1. La₉Sb₅O₅ (#85): r²SCAN+rVV10 imaginary dielectric function ε2 (interband only) at 0.5 eV 3.5, imaginary dielectric function ε2 (interband only) at 0.75 eV 1.9, imaginary dielectric function ε2 (interband only) at 1 eV 1.1, imaginary dielectric function ε2 (interband only) at 1.25 eV 1.3, imaginary dielectric function ε2 (interband only) at 1.5 eV 3.2, imaginary dielectric function ε2 (interband only) at 2 eV 5.4
2. CsTlAgCl₄ (#63): r²SCAN+rVV10 imaginary dielectric function ε2 (interband only) at 0.5 eV 15, imaginary dielectric function ε2 (interband only) at 0.75 eV 4.9, imaginary dielectric function ε2 (interband only) at 1 eV 1.7, imaginary dielectric function ε2 (interband only) at 1.25 eV 2.2, imaginary dielectric function ε2 (interband only) at 1.5 eV 1.4, imaginary dielectric function ε2 (interband only) at 2 eV 1.8
3. PaCr₂B₆ (#71): r²SCAN imaginary dielectric function ε2 (interband only) at 3 eV 14, imaginary dielectric function ε2 (interband only) at 5 eV 11
4. V6CrSn (Pm-3): r²SCAN imaginary dielectric function ε2 (interband only) at 0.5 eV 94, imaginary dielectric function ε2 (interband only) at 0.75 eV 80, imaginary dielectric function ε2 (interband only) at 1 eV 60, imaginary dielectric function ε2 (interband only) at 1.25 eV 45, imaginary dielectric function ε2 (interband only) at 1.5 eV 41, imaginary dielectric function ε2 (interband only) at 2 eV 30